DFT results

Calculations on the initial uptake of bis(acetylacetonato)dicarbonylruthenium with no inhibitor on wurtzite CoO(0001) with 5.7 bridging OH per nm² (a model of cobalt's native oxide) versus amorphous SiO2 with 4.1 OH per nm² (precursor at 10 Pa) with transition-state theory on HSE06-D3(BJ)//r²SCAN+rVV10 (no better than guessing on published processes) (remark: r2SCAN+rVV10 missed its lab check on sticking probabilities; first steps on ideal surfaces, not a film's selectivity; one patch of a glass that a learned potential made; the slab has a lower form; this approach missed its lab check on selectivity; uptake on SiO2 is rough; uptake on oxidised Co may be too low) yield a log10 of the uptake rate on oxidised Co over that on SiO2 (250 °C) of 2.3 and a log10 of the uptake rate on oxidised Co over that on SiO2 (350 °C) of 0.4.